Calculated properties

Within N12, B1 strontium oxide ([001]–[110] shear strain: +3.6%) is found to have a strain energy per atom of 3.873 meV/atom and a shearing stress (τ) of 2.056 GPa. Within PET-OMAD-S (machine-learned potential), Ta₂O₅ (tantalum pentoxide) in Cmmm (ε_biax = -1% in the (001) plane) is found to have a strain energy per atom of 5.090 meV/atom and a direction-averaged in-plane stress σip (positive for tension) of -6.068 GPa. fluorite-type platinum dialuminide ([111] axis strained by +2.4%, remaining dimensions unchanged) was studied in SevenNet-l3i5 (machine-learned potential), where its strain energy per atom equals 4.555 meV/atom and its axial stress under uniaxial loading (tensile positive) equals 3.392 GPa. Within PET-OMAD-S (machine-learned potential), RhPdCuAl in F-43m (ε_biax = +3% in the (111) plane) is found to have a strain energy per atom of 24.19 meV/atom and a direction-averaged in-plane stress σip (positive for tension) of 9.460 GPa. Within DFT (PBEsol), TaPtGa in F-43m (under uniaxial strain of -2% in the [110] direction) is found to have a strain energy per atom of 4.814 meV/atom and an axial stress under uniaxial loading (tensile positive) of -4.019 GPa. AlB₃N₄ in P-43m ([111] axis strained by +3%, remaining dimensions unchanged) was studied in DFT-LDA, where its strain energy per atom equals 12.86 meV/atom and its axial stress under uniaxial loading (tensile positive) equals 20.04 GPa. Within DFT-LDA, TiFeNiAl in F-43m (+4.5% biaxial strain in (001), no Poisson relaxation) (remark: doubtful) is found to have a strain energy per atom of 57.93 meV/atom and a direction-averaged in-plane stress σip (positive for tension) of 16.08 GPa. infinite-layer LaNiO₂ (ε_biax = -1.6% in the (001) plane) was studied in PET-OMat-S (machine-learned potential), where its strain energy per atom equals 8.056 meV/atom and its direction-averaged in-plane stress σip (positive for tension) equals -6.204 GPa. GeCu₂O₄ in C2/c (under uniaxial strain of -1.2% in the [100] direction) was studied in MACE-MPA-0+D3(BJ) (machine-learned potential), where its strain energy per atom equals 0.960 meV/atom and its axial stress under uniaxial loading (tensile positive) equals -2.279 GPa. Y₂H₂SeS₃ in Pm (under uniaxial strain of -0.75% in the [010] direction) was studied in optB88-vdW, where its strain energy per atom equals 0.286 meV/atom and its axial stress under uniaxial loading (tensile positive) equals -0.567 GPa. Within r2SCAN meta-GGA, delafossite copper indium oxide in R-3m ([11-20]–[1-100] shear strain: +3.6%) is found to have a strain energy per atom of 3.014 meV/atom and a shearing stress (τ) of 1.961 GPa. Within r2SCAN meta-GGA, GeSi₃ in P-4m2 ([100]–[001] shear strain: +1.5%) is found to have a strain energy per atom of 1.144 meV/atom and a shearing stress (τ) of 1.192 GPa. Ca₂SSe in P4/mmm (ε_biax = +0.75% in the (001) plane) was studied in PET-OMat-S+D3(BJ) (machine-learned potential), where its strain energy per atom equals 1.148 meV/atom and its direction-averaged in-plane stress σip (positive for tension) equals 1.003 GPa. fluorite calcium fluoride (under uniaxial strain of -1.5% in the [111] direction) was studied in r2SCAN meta-GGA, where its strain energy per atom equals 1.097 meV/atom and its axial stress under uniaxial loading (tensile positive) equals -1.499 GPa. Within PET-MAD-S 1.6 (machine-learned potential), Sc₃AlN₄ in C2/m (ε_biax = +0.75% in the (001) plane) is found to have a strain energy per atom of 1.710 meV/atom and a direction-averaged in-plane stress σip (positive for tension) of 3.397 GPa. ZrRuFeSn in F-43m ([110] axis strained by +2.4%, remaining dimensions unchanged) was studied in r2SCAN meta-GGA, where its strain energy per atom equals 9.237 meV/atom and its axial stress under uniaxial loading (tensile positive) equals 7.551 GPa. Within BLYP+D3(BJ), CaBi₂O₆ in P-31m (ε_biax = -1% in the (0001) plane) is found to have a strain energy per atom of 1.815 meV/atom and a direction-averaged in-plane stress σip (positive for tension) of -1.941 GPa. Within N12, TaRhSn in F-43m (+4.5% biaxial strain in the (001) plane, other dimensions held) is found to have a strain energy per atom of 84.30 meV/atom and a direction-averaged in-plane stress σip (positive for tension) of 14.38 GPa. SnSiO₄ in I-4 (ε_biax = +1.5% in the (001) plane) was studied in rigid-ion Morse (force field) (remark: doubtful), where its strain energy per atom equals 1.880 meV/atom and its direction-averaged in-plane stress σip (positive for tension) equals 0.889 GPa. In₂SnPb in I-4m2 (under uniaxial strain of +2% in the [010] direction) was studied in PET-OMAD-S (machine-learned potential) (remark: doubtful: it relaxed to a cell whose proportions differ from the given one's by over 8%), where its strain energy per atom equals 0.381 meV/atom and its axial stress under uniaxial loading (tensile positive) equals 0.160 GPa. Within N12, LiScSn₂O₆ in R3 (under uniaxial strain of -2.4% in the [0001] direction) is found to have a strain energy per atom of 4.114 meV/atom and an axial stress under uniaxial loading (tensile positive) of -4.478 GPa. Within PET-OMat-S (machine-learned potential), Ge₅SSe₂Te₂ in R3m (ε_biax = -1% in the (0001) plane) is found to have a strain energy per atom of 0.980 meV/atom and a direction-averaged in-plane stress σip (positive for tension) of -0.626 GPa. Within OFR2, L12 TiPd₃ (under uniaxial strain of +1.5% in the [111] direction) is found to have a strain energy per atom of 2.928 meV/atom and an axial stress under uniaxial loading (tensile positive) of 4.426 GPa. Within r2SCAN meta-GGA, Mg₃ZnO₄ in Pmmm (under uniaxial strain of -2% in the [010] direction) is found to have a strain energy per atom of 3.203 meV/atom and an axial stress under uniaxial loading (tensile positive) of -5.436 GPa. Within rigid-ion Morse (force field), MgO (magnesium oxide) ([001] axis strained by +2%, remaining dimensions unchanged) is found to have a strain energy per atom of 3.211 meV/atom and an axial stress under uniaxial loading (tensile positive) of 5.165 GPa. Within r2SCAN meta-GGA, ScAl3N4 in R3m (-0.75% biaxial strain in the (0001) plane) is found to have a strain energy per atom of 1.732 meV/atom and a direction-averaged in-plane stress σip (positive for tension) of -3.290 GPa. Sr3Ca3SnS8 in R-3m (-3% uniaxial strain along [11-20]) was studied in r2SCAN meta-GGA, where its strain energy per atom equals 5.604 meV/atom and its axial stress under uniaxial loading (tensile positive) equals -2.291 GPa. Within r2SCAN meta-GGA, La6Cu2SiGeSe14 in P3 (-3.6% uniaxial strain along [1-100]) is found to have a strain energy per atom of 8.260 meV/atom and an axial stress under uniaxial loading (tensile positive) of -2.814 GPa. Within r2SCAN meta-GGA, Sc2Te2Se in Cc (+3% shear strain between [010] and [001]) is found to have a strain energy per atom of 2.899 meV/atom and a shearing stress (τ) of 1.088 GPa. Ca4AsP11 in P1 (-2% biaxial strain in the (100) plane) was studied in DFT (PBEsol), where its strain energy per atom equals 3.837 meV/atom and its direction-averaged in-plane stress σip (positive for tension) equals -1.515 GPa. Within DFT (PBEsol), pyrochlore lutetium titanate in Fd-3m ([001] axis strained by +1%, remaining dimensions unchanged) is found to have a strain energy per atom of 1.264 meV/atom and an axial stress under uniaxial loading (tensile positive) of 3.583 GPa. Within r2SCAN meta-GGA, AgCuCdSiTe4 in I-4 (+2% biaxial strain in the (110) plane) is found to have a strain energy per atom of 5.968 meV/atom and a direction-averaged in-plane stress σip (positive for tension) of 1.593 GPa.